DFT results

formula  space group  case  functional  remark  result
GaIn2BN4  Cm  at 2 GPa  DFT-PBE  -  cell volume per atom 12.2 Å³ per atom
Ti4CN3  Cmmm  -  DFT-r2SCAN  -  E_f -1.77 eV/atom
MnZnO2  Pmc21  -  PET-OMat-S (machine-learned potential)  -  G_H 33.60 GPa; Young's modulus (Voigt–Reuss–Hill average) 91.74 GPa
Ge3SiO8  P2/m  -  DFT-PBEsol  -  crystallographic density D_x 5.734 g/cc; average nearest-neighbour interatomic distance 1.840 angstrom; cell parameter a 4.364 angstrom; b 2.836 angstrom; unit cell dimension c 8.750 angstrom; angle β between the conventional lattice vectors a and c 90.36 degrees
copper(II) oxide  P42/mmc  -  DFT-r2SCAN  -  near-Fermi-level density of states (DOS, window half-width ≈ 0.2 eV) 0.546 states/eV per atom; Fermi velocity averaged over the Fermi surface 3.013 10⁵ m/s
LaMnRuSi2  I-4m2  -  DFT-r2SCAN  -  near-Fermi-level density of states (DOS, window half-width ≈ 0.2 eV) 0.310 states/eV per atom; electron spin polarization in an energy window around E_F 28.07 %; maximum site-projected spin moment 3.111 Bohr magnetons
Pt3Ge  C2/m  at 6 GPa  MACE-MPA-0 (machine-learned potential)  -  cell volume per atom 15.1 Å³ per atom
Hg6ZnSeTe6  R3m  +1% uniaxial strain along [0001]  Stillinger-Weber (force field)  -  energy relative to the unstrained structure 0.522 meV/atom; uniaxial stress σ (positive in tension) 0.521 GPa
zinc-blende aluminum antimonide  -  +1% uniaxial strain along [111], other dimensions held  DFT-PBEsol  -  average nearest-neighbour interatomic distance 2.678 angstrom; distance from antimony to the closest atom in its first coordination shell 2.678 angstrom; d_max from Sb to its first coordination shell 2.687 angstrom
AlIn5As6  Cm  -2% uniaxial strain along [010]  DFT-PBEsol  -  energy relative to the unstrained structure 2.695 meV/atom; uniaxial stress σ (positive in tension) -1.539 GPa
GaAl2PAs2  Imm2  -  TPSS  doubtful  conduction-band effective mass 0.33 m₀
TiV3O8  Cmmm  -  DFT-PBEsol  doubtful: it includes the strain energy of another functional's geometry  E_f -2.68 eV/atom